Calculated properties

| Formula | Case | Theory | Remark | Result |
|---|---|---|---|---|
| Sn substituting for Al at the coincidence interface of Al-terminated θ-CuAl2(001) with two sheets of graphene | one solute atom per 1.08 nm², matched at 3:20 surface cells, rotated by 15°, graphene strained by 3.5% and -0.4% | r²SCAN+rVV10 | not checked against measurements; an idealized interface, with no sites tried inside the graphene | solute segregation energy to the energetically preferred site from a substitutional site in bulk CuAl₂ (negative if bound) -0.75 eV |
| Zn substituting for Cu at the (112)[1-10] symmetric tilt grain boundary in θ-CuAl2 | substituting for Cu 0.2 Å from the boundary plane, one solute atom per 0.83 nm² | DFT (r2SCAN) | not checked against measurements | segregation energy relative to a substitutional site in bulk CuAl₂ (negative = favorable segregation) 0.08 eV |
| P in place of Cu at the metastable CSL interface of Al-terminated θ-CuAl₂ (001) and N-terminated TaN (0001) in the WC structure type | substituting at the most open Cu lattice site, areal density one solute per 1.08 nm², 3:15 cell matching, rotation angle 15°, TaN in-plane strains of 0.1% and -3.7% | DFT (r2SCAN) | not checked against measurements; an idealized interface, with no sites tried inside the TaN; the clean interface may be only metastable; a lower structure may exist | segregation energy relative to a substitutional site in bulk CuAl₂ (negative = favorable segregation) -0.72 eV |
| Sn_Al at the Al-terminated θ-CuAl₂(001)/TiN(001) coincidence interface | 0.72 nm² of interface per solute atom, surface cell ratio 1:4, relative rotation 0°, residual TiN strain 0.3% / 0.3% | DFT (PBEsol) | not checked against measurements; an idealized interface, with no sites tried inside the TiN; the solute relaxes over 1 Å off that site | solute segregation energy to the energetically preferred site from a substitutional site in bulk CuAl₂ (negative if bound) 0.38 eV |